According to r2SCAN on HSE06 geometries, the Ti–H complex (Ti_Hf–H_i) in HfZrO4 in Pc (polar orthorhombic phase, Hf and Zr in alternate (001) planes, charge -2, spin 1/2, about C1 symmetry, nucleus: O with 1 Ti at 2.05 Å, 2 Zr at 2.06 to 2.09 Å and 1 H at 2.32 Å, 2.05 Å from the atom with the most spin) has an electric quadrupole interaction constant eQV_zz/h of O-17 of 1.23 MHz and a net unpaired spin inside the atomic Voronoi polyhedron of -0.007 electrons. According to HSE06 on r2SCAN geometries, a Ga atom (bonded to 4 O; 3.12 Å from the defect) at an O vacancy (charge +2; the missing O was bonded to 1 Ga and 3 Zn; nearest metals Zn at 2.1 Å, Zn at 2.3 Å, Zn at 2.5 Å, Ga at 3.1 Å and Zn at 3.3 Å) in a-Ga-Zn-O (cation ratio Ga:Zn = 1:2) (remark: such values missed their lab check; a learned potential made the glass; includes a lasting rearrangement of the glass) has a ⁷¹Ga quadrupole coupling constant (C_Q) of 37.7 MHz. According to r2SCAN ΔSCF on r2SCAN+rVV10 geometries, a surface Mo atom (bonded to O and 10 Mo, and to C of the adsorbate; 1.1 Å below the adsorbate-free surface's top heavy atom; one of 2 alike) beside the adsorbed product of the step InMe3 → InMe2* + Me* on Mo(110), with half a layer of O in threefold hollows (2×1) (coverage 0.89 per nm²) (remark: its lab check passed, but had no case like this; the product may have lower forms) has a Mo 3d5/2 binding energy (referenced to the Fermi level, calibrated to one measured line) of 228.10 eV, a ΔBE(Mo 3d5/2) vs. the substrate peak of 0.21 eV, a Mo 3d5/2 XPS shift due to initial-state effects, measured from the substrate's own peak of 0.35 eV and a final-state component of the Mo 3d5/2 CLS (referenced to the substrate line) of -0.14 eV. At the HISS level, a Si dangling bond (backed by three Si, a centre of the Pb family) with added Cl near the interface of Si(110)/SiO2 interface (depth in Si = 0.8 Å, relative to interface 2) (remark: one site in one model; the site was built around H, so may be tight; a lower structure may be missing; not checked against measurements) shows a dissociation energy for release of a free Cl atom, defect charge q = 0 in both initial and final states of 3.00 eV, an E_bind (isolated Cl atom reference, EF = E_VBM(Si), > 0 if bound) of 2.75 eV, a binding energy relative to an isolated Cl atom with the Fermi level at Si midgap (positive = bound) of 3.00 eV and a chlorine binding energy referenced to the free atom for a Fermi level at the silicon conduction band edge (positive when bound) of 3.00 eV. According to rev-vdW-DF2, the reaction SiHN(C(CH3)(NCH3))(CH3)* → Me-amd* + SiH* on Ni/Si-terminated NiSi(010) (axes b < a < c) (Me-amd: N,N'-dimethylacetamidinate) (remark: not checked against measurements) has a ΔrE for separately adsorbed species of -0.56 eV. At the r²SCAN level, diffusion of the pair of substitutional Si and a vacancy on Ru sites along the Σ5 (210)[001] symmetric tilt grain boundary in CsCl-type RuAl (remark: not checked against measurements; a path might leave an antisite behind) shows a migration barrier along [1-20] of 5.62 eV, a lowest-direction migration energy relative to bulk of -0.32 eV and a migration barrier in the easiest direction minus the bulk's, plus the segregation energy of -3.18 eV. According to PBE0-D3(BJ)/SMD//B3LYP-D4, the aqueous cleavage of the Si-H bond of SiF3-H by OH⁻ with N(CH3)4⁺ (3 further explicit waters, etchant at 1 mol/L, its parts already together, associative path) (remark: this method missed its lab check; another path, with a much lower barrier, may be taken instead) has an activation free energy at 25 °C (largest rise from the reactants or any earlier minimum) of 93.9 kJ/mol and a log10 of the Eyring rate constant per bond (s⁻¹) at 25 °C and 1 M preassociated etchant of -3.7. At the r²SCAN level, a free-standing 0.66 nm thick (112) film of NbP in I41md (6 atomic layers, unlike faces with the top one Nb-terminated, with 3.4 O atoms/nm² adsorbed in an ordered layer on the top face) shows a DOS at EF per conductor atom of 0.537 states/(eV atom). According to HSE06 on r2SCAN geometries, an O atom (bonded to 1 Ga and 2 Zn; 2.86 Å from the defect) at interstitial H (charge -1; as H on metal; nearest metals Zn at 1.7 Å, Zn at 1.7 Å, Ga at 2.9 Å, Zn at 3.2 Å and Zn at 3.2 Å) in amorphous Ga-Zn oxide (Ga:Zn = 1:5) (remark: such values missed their lab check; a learned potential made the glass; usually not the lowest form at this charge) has a nuclear quadrupole coupling constant C_Q of ¹⁷O of 4.80 MHz. At the r²SCAN level, an As dangling bond (backed by one Al, one Ga and one In) near the interface of Al2O3 on As-terminated In0.5Ga0.5As(001) (1.1 Å into the In0.5Ga0.5As from interface 1, the upper As-terminated (001) face of In0.5Ga0.5As against Al2O3, total charge 0, reaction: among the atoms of As-H + HF, a step that breaks As-H, Al-O and F-H and forms As-As, O-Al, O-Al, Al-O, Al-O and H-H) (remark: one path at one site in one model; a more direct path may be much lower; an end point may not be fully relaxed; may include a change elsewhere in the stack; only H's modes are counted, with one too many at the saddle; not checked against measurements) shows a zero-point energy correction to the forward activation energy, with hydrogen of -0.091 eV, a ZPE correction to Ea,fwd with D in place of H of -0.064 eV, a ZPE correction to the reverse activation energy (H) of -0.051 eV, a ΔE_ZPE,rev (D) of -0.036 eV, a zero-point vibrational energy (ZPVE) correction to the energy of reaction, with H of -0.040 eV and a ZPE correction to the reaction energy (D) of -0.028 eV. According to r²SCAN, interstitial O near the interfaces of the Si(110)/SiO2/HfO2 stack (0.0 Å into the amorphous SiO2 from interface 1, the upper (110) face of Si against SiO2, bonded to 2 Si at charge +2, bonded to 2 Si at charge 0, Fermi level at the VBM of Si, against O2 molecules) (remark: one site in one model; its rebonding leaves an atom further out short of a bond; a charge may be bound only by the small cell; not checked against measurements) has a ΔEf, charge state +2 of -2.47 eV. According to r2SCAN+rVV10, the band of the umbrella of CH3 bonded to Si (2 modes per cell) at the reacting site after the step O-H* + SiMe3(NEt2) → O-SiMe2(NEt2)* + CH4 on amorphous SiO2 with 4.1 OH/nm² (simulation cell of 1.5 nm²) (remark: such values missed their lab check in r2SCAN+rVV10; one small patch, and a learned potential made the glass; the product may have lower forms) has a lowest harmonic normal-mode frequency within the band of 1274 1/cm, a maximum harmonic wavenumber among the band's modes of 1280 1/cm, a ν̃_harm (E ⊥ surface) of 1280 1/cm and an IR frequency in the harmonic approximation, with the E-field along the surface of 1275 1/cm. At the HSE06 on r2SCAN geometries level, Zn2SnO4 (P4122) with Ta on 12.5% of the Sn sites (1.5×10²¹ cm⁻³) (periodic array of neutral dopants, at the undoped r2SCAN lattice, no spin-orbit coupling) (remark: not checked against measurements) shows a Fermi-surface band velocity as a fraction of the undoped band's, corrected for folding by the dopant superlattice of 0.95, a Bloch spectral weight of the unfolded band at the Fermi level EF of 90 %, a contribution of tantalum orbitals to the band on the Fermi surface (FS) of 4.1 % and a host band weight on the substitution site before doping (at the Fermi surface) of 3.0 %. According to r²SCAN, an O atom (bonded to 3 In and 1 Zn; 2.79 Å from the defect) at an O vacancy holding one H (charge +1; as H on metal; the missing O was bonded to 2 In and 2 Zn; nearest metals Zn at 2.0 Å, In at 2.3 Å, In at 2.3 Å, Zn at 3.0 Å and Zn at 3.1 Å) in amorphous In-Ga-Zn-O (In:Ga:Zn = 2:1:3) (remark: not checked against measurements; a learned potential made the glass; without the cell's charged background, about 0.2 eV higher per unit of positive charge; with the core hole its sign may differ) has an O 1s binding energy shift in the initial-state approximation, relative to the O mean in the pristine film of 0.04 eV and an initial-state contribution to the O 1s binding energy shift, referenced to the same atom with no defect present of 0.20 eV. According to HSE06, Os incorporated on the Ga sublattice (Os_Ga) in GaAs (charge 0, spin 1/2, about C3v symmetry, nucleus: As with 1 Os at 2.38 Å and 3 Ga at 2.46 to 2.49 Å, 2.38 Å from the atom with the most spin, mean of 3 alike) (remark: sensitive to the k-mesh) has a ⁷⁵As nuclear quadrupole coupling constant of -23.4 MHz, a nuclear quadrupole coupling asymmetry η of 0.06, a net unpaired spin inside the atomic Voronoi polyhedron of 0.019 electrons, a s contribution to the site's PAW-sphere spin magnetisation of -0.001 electrons, a local p-channel spin population (PAW-sphere projection) of -0.009 electrons and a d-orbital spin population in the atom's PAW sphere of 0.006 electrons. At the DD-PBE0 on HSE06 geometries level, the vacancy–H complex (V_Ga–H_i) in GaP (charge 0, spin 1, about C3v symmetry, nucleus: Ga with 4 P at 2.36 to 2.38 Å, 2.36 Å from the atom with the most spin, mean of 6 alike) (remark: rough, as it's sensitive to the k-mesh; the isotropic part lacks core polarization) shows a Fermi contact term for ⁶⁹Ga of -10.7 MHz and an anisotropic part (A∥ − a_iso)/2 of the ⁶⁹Ga hyperfine interaction of 3.06 MHz. At the HSE06 level, a Hg substitutional (Hg_C) in C in Fd-3m (charge +1, spin 3/2, about Td symmetry, nucleus: C with 4 C at 1.52 to 1.54 Å, 3.66 Å from the atom with the most spin, mean of 12 alike) shows a smallest-magnitude principal component of the carbon-13 HFC tensor of 1.63 MHz, an intermediate-magnitude principal value of the ¹³C hyperfine tensor of 1.74 MHz, a ¹³C hyperfine principal value Azz (largest in magnitude) of 3.37 MHz and a core contribution to A_iso(¹³C) of -0.44 MHz. At the RPBE ΔSCF on r2SCAN+rVV10 geometries level, a surface Co atom (bonded to H and 9 Co, and to Si of the adsorbate; 0.1 Å above the adsorbate-free surface's top heavy atom; one of 4 alike) beside intact adsorbed Si2H6 on bare Co(0001) (coverage 1.19 per nm²) (remark: its lab check passed, but had no case like this; partly dissociated, with a bond stretched by over 18%; its calibration, in a metal, may not carry over; at best metastable, as a reacted form is lower; about the mean of a spin-split line) shows a Co 2p3/2 binding energy (referenced to the Fermi level, calibrated to one measured line) of 778.34 eV. According to harmonic transition-state theory on r2SCAN+rVV10//rev-vdW-DF2, the reaction SiH3OCH(CH3)2* → CH3CH(CH3)O* + SiH3* on Si/Ti-terminated Ti5Si3(0001) (remark: the same calculation in rev-vdW-DF2 missed its lab check on barriers; run without spin, with rev-vdW-DF2's change with spin added; the program warned about an electronic state; the barrier may be too low, as DFT didn't follow the whole path; it probably has a faster way to split) has a lg(k_fwd/s⁻¹) at 200 °C of 9.3, a lg(k_fwd/s⁻¹) at 300 °C of 10.0, a lg(k_fwd/s⁻¹) at 400 °C of 10.5, a lg(k_rev/s⁻¹) at 300 °C, site-normalised, unit coverages of -2.1 and a log₁₀ of the surface reaction probability per collision from the gas phase at 300 °C of 0.0. According to rev-vdW-DF2//r2SCAN+rVV10, O3 adsorbed on Ge(100)-(2×1), with one SH and one H on each dimer, and every SH on the same side of the row (coverage 0.78 per nm², intact) (remark: not checked against measurements; at best metastable, as a reacted form is lower in r2SCAN+rVV10; a bond of the surface opens) has an adsorption energy E_ads (negative = exothermic) of -1.22 eV. According to RPBE//rev-vdW-DF2, the dissociation of adsorbed CH3CH2C into adsorbed CH3CHC and H on Si/Ti-terminated C54 TiSi2(131) (a < b < c setting) has an activation energy (Ea) relative to the adsorbed reactant state of 0.57 eV. According to HSE06 ΔSCF on r2SCAN geometries, a metal with a share of the trapped electrons at an O vacancy holding one H (charge -1; with two electrons trapped on metals) in amorphous In-Ga-Zn-O (In:Ga:Zn = 1:3:2) (remark: not checked against measurements; a learned potential made the glass; without the cell's charged background, about 0.2 eV higher per unit of positive charge; some sites may ionize in a larger cell; some sites include a lasting rearrangement of the glass; most sites are probably less stable than at charge +1) has a Zn 2p CLS (min. of 11 Zn sites, site BE minus average Zn BE in the defect-free film) of -0.98 eV, a highest zinc 2p binding-energy shift among the 11 sites occupied by zinc, with that element's mean in the defect-free film taken as zero of 0.35 eV, a mean Zn 2p core-level binding-energy shift over the 3 sites bonded to 2 O (relative to the Zn mean in the defect-free film) of 0.33 eV and a mean Zn 2p core-level binding-energy shift over the 8 sites bonded to 3 O (relative to the Zn mean in the defect-free film) of -0.42 eV. According to r2SCAN on r2SCAN+rVV10 geometries, a C atom (in C5HF6O2; bonded to 3 F and C; one of 2 alike) of reacted hexafluoroacetylacetone (enol) (split into C5HF6O2 (on Cu) and H (on O)) on clean Cu2O(111) (adsorption density 0.81 nm⁻²) (remark: another termination may be more stable; the surface is metastable, as it has a lower form; includes a rearrangement of the slab; other products may be lower; less sure, as electrons probably drifted into a level that the hole pulls down) has a final-state Bader charge of C, including the core-hole charge of 0.90 e and a Bader electrons gained by the adsorbate upon core-hole creation (overestimates the charge transfer) of 0.26. At the r2SCAN on HSE06 geometries level, the F–F complex (F_O–F_O) in monoclinic ZrO2 (charge +1, spin 1/2, on the O site with 3 Zr at a mean 2.09 Å and the O site with 3 Zr at a mean 2.09 Å, about C1 symmetry, nucleus: F with 3 Zr at 2.15 to 2.29 Å, part of the defect, 2.21 Å from the atom with the most spin) (remark: in a test radical the isotropic part was over 25% off the all-electron value) shows a ¹⁹F isotropic hyperfine interaction A_iso of 22.3 MHz and an anisotropic ¹⁹F hyperfine constant b (A∥ = a + 2b) of 21.6 MHz.